First-principles data

When VH4O2Cl2 (C2/m, #12) is calculated with MACE-MPA-0 (machine-learned potential) (remark: not the ground state; doubtful: it relaxed to a cell whose proportions differ from the given one's by over 8%), the cell volume per atom is 13.8 Å³/atom.
When TiNbSe4 (titanium niobium selenide) (C2/m, #12) is calculated with GFN1-xTB (tight binding), the cell volume per atom is 21.5 Å³/atom.
We ran r²SCAN on O_N (site 2 of 3) in Ca2MoN3 (calcium molybdenum nitride) (P-1, #2) (1/18 substitution) and found that its lattice constant a is 5.729 Å, its length of lattice vector b is 5.948 Å, its c is 6.464 Å, its doped-site bond distance d_avg, averaged over the 2 nearest neighbours is 2.125 Å and its relative change in mean atomic volume is -0.389 %.
When a substitutional vanadium impurity at the Mo site in majindeite (Mg2Mo3O8) (1/6 substitution) is calculated with HSE06, the total magnetization of the cell is 1 μB and the largest local magnetic moment (spin contribution) is 0.892 μB.
When the (100) surface of KNa4I5 (potassium sodium iodide) (Immm, #71) (4.6 Å slab) is calculated with PBEsol, the ionization potential (IP) is 5.73 eV.
We ran PBEsol on a (10-10) film of Ag2CrO2 (about 10 Å thick, with Na for the outermost Ag) and found that its average nearest-neighbor distance is 2.033 Å, its geometric thickness (center to center of the outermost atoms) is 9.416 Å and its shortest interatomic distance between a substituted site and the remainder of the film is 2.186 Å.
When Cd2Si2AsP3 (C2, #5) is calculated with r2SCAN+D4, the directionally averaged hole effective mass (harmonic mean) is 0.260 m_e.
When Fe2Pd (Fd-3m) is calculated with r²SCAN, the near-Fermi-level density of states (DOS, window half-width ≈ 0.4 eV) is 0.524 states/eV per atom, the spin polarization near E_F is -49.63 % and the largest local magnetic moment (spin contribution) is 2.864 μB.